{"formula": "La2AgCu", "sg": "P4/mmm, tetragonal", "case": "(110) surface plane, d_slab = 7.9 Å", "xc": "HSE06", "electron work function [eV]": 2.94}